Simulation summary

When Pca2₁ HfO$_{2}$ with 6.25% Eu on cation sites, compensated by vacancies on 1.56% of O sites (stress-free, one quasi-random Hf30Eu2O63 cell, single domain, axis 1 the long one and 3 along the polarization as counted from fluorite) is calculated with r2SCAN+rVV10, the clamped-ion piezoelectric coefficient e33 is 0.58 C/m², the e33^int is -2.03 C/m² and the elastic stiffness coefficient C33, clamped-ion contribution is 441 GPa. When wurtzite GaN with Zn on 4.17% of the cation sites and Ti on 4.17% of the cation sites (stress-free, one quasi-random Ga44Zn2Ti2N48 cell, single domain) is calculated with r2SCAN+rVV10, the clamped-ion piezoelectric coefficient e33 is -0.92 C/m², the e33^int is 1.73 C/m² and the elastic stiffness coefficient C33, clamped-ion contribution is 453 GPa. We ran r2SCAN+rVV10 on wz-ZnO with a cation-site Be concentration of 25% ((0001) film at -1% biaxial strain, one quasi-random Zn36Be12O48 cell, single domain) and found that its clamped-ion piezoelectric coefficient e33 is -0.67 C/m², its e33^int is 1.58 C/m² and its elastic stiffness coefficient C33, clamped-ion contribution is 367 GPa. When Ge-substituted wurtzite AlN (cation-site fraction 6.25%) with compensating cation vacancies (cation-site fraction 2.08%) (stress-free, one quasi-random Al44Ge3N48 cell, single domain) is calculated with r2SCAN+rVV10, the clamped-ion piezoelectric coefficient e33 is -0.44 C/m², the e33^int is 2.00 C/m² and the elastic stiffness coefficient C33, clamped-ion contribution is 470 GPa. We ran r2SCAN+rVV10 on wz-ZnO with a cation-site Ca concentration of 4.17% (stress-free, one quasi-random Zn46Ca2O48 cell, single domain) and found that its clamped-ion piezoelectric coefficient e33 is -0.67 C/m², its e33^int is 2.06 C/m² and its elastic stiffness coefficient C33, clamped-ion contribution is 301 GPa. We ran r2SCAN+rVV10 on polar orthorhombic (Pca21) ZrO2 with Pr on 6.25% of the cation sites and compensating vacancies on 1.56% of the O sites (stress-free, one quasi-random Zr30Pr2O63 cell, single domain, axis 1 the long one and 3 along the polarization as counted from fluorite) and found that its clamped-ion piezoelectric coefficient e33 is 0.61 C/m², its e33^int is -2.35 C/m² and its elastic stiffness coefficient C33, clamped-ion contribution is 410 GPa. We ran r2SCAN+rVV10 on anion-substituted WZ ZnO ([Se] = 4.17% of anions) (stress-free, Zn48O46Se2 cell, single domain) and found that its clamped-ion piezoelectric coefficient e33 is -0.66 C/m², its e33^int is 1.96 C/m² and its elastic stiffness coefficient C33, clamped-ion contribution is 305 GPa. We ran r2SCAN+rVV10 on wz-ZnO with a cation-site Be concentration of 8.33% (stress-free, one quasi-random Zn44Be4O48 cell, single domain) and found that its clamped-ion piezoelectric coefficient e33 is -0.67 C/m², its e33^int is 1.96 C/m² and its elastic stiffness coefficient C33, clamped-ion contribution is 326 GPa.